We ran MEAM (force field) on orthorhombic Fe<sub>2</sub>CoNi<sub>3</sub> (Cmmm, No. 65) and found that its lowest optical phonon frequency at Γ (imaginary shown as negative) is 168.9 cm^-1.

We ran MACE-MPA-0 (machine-learned potential) on tetragonal VRu<sub>3</sub>Si<sub>2</sub> (P4/mmm, No. 123) and found that its lowest optical phonon frequency at Γ (imaginary shown as negative) is 105.7 cm^-1.

We ran EAM (force field) on orthorhombic TaPt (Pmma, No. 51) (remark: doubtful: it relaxed to a cell whose proportions differ from the given one's by over 8%) and found that its lowest optical phonon frequency at Γ (imaginary shown as negative) is -70.63 cm^-1.

We ran PBEsol on tetragonal MgAg<sub>2</sub>Cu (I-4m2, No. 119) and found that its lowest optical phonon frequency at Γ (imaginary shown as negative) is 115.3 cm^-1.

When monoclinic RuFeP<sub>4</sub> (P2/m, No. 10) is calculated with SevenNet-0 (machine-learned potential), the lowest optical phonon frequency at Γ (imaginary shown as negative) is 66.88 cm^-1.

When rhombohedral La<sub>2</sub>Sc<sub>3</sub> (R-3m, No. 166) is calculated with PET-OMat-S (machine-learned potential), the lowest optical phonon frequency at Γ (imaginary shown as negative) is 38.56 cm^-1.

When Hf<sub>2</sub>AlC MAX phase (P6<sub>3</sub>/mmc, No. 194) is calculated with PET-MAD-S 1.6 (machine-learned potential), the lowest optical phonon frequency at Γ (imaginary shown as negative) is 55.04 cm^-1.

When trigonal NbV<sub>5</sub> (P-3m1, No. 164) is calculated with PET-OMat-S (machine-learned potential), the lowest optical phonon frequency at Γ (imaginary shown as negative) is 141.8 cm^-1.